[r2SCAN] Pb2Ga2S5 in Pbca: electron occupation of the 3p subshell per sulfur atom = 4.6, centroid of the occupied S 3p PDOS (E_VBM = 0) = -2.36 eV
[r2SCAN+rVV10] C16H14INS in P-1, no. 2: electron occupation of the 3p subshell per sulfur atom = 3.7, centroid of the occupied S 3p PDOS (E_VBM = 0) = -3.78 eV, electron occupation of the 5p subshell per iodine atom = 5.7, centroid of the occupied I 5p PDOS (E_VBM = 0) = -0.18 eV